Calculated properties

We ran SCAN on Mo3Pt2Cu3 (space group R32) (remark: doubtful: it includes the strain energy of another functional's geometry) and found that its formation energy is 0.1 eV/atom.
We ran rev-vdW-DF2 on TiNbSe (space group P4/nmm) and found that its formation energy is -0.8 eV/atom.